Computed values

intermediate species in In–As bond rupture through attack of OH⁻ on In(OH)2(H2O)-AsH2 (a molecular model of InAs) in aqueous medium, 6 further explicit waters, etchant at 1 mol/L, hydrolysis; at this point: with the bond broken and no new group other than water on the metal by ωB97M-V/SMD//B3LYP-D4 → In(central)–As(leaving) Wiberg index 0.05, IAO-derived charge of the indium center 1.56 e, IAO charge on the leaving As -0.65 e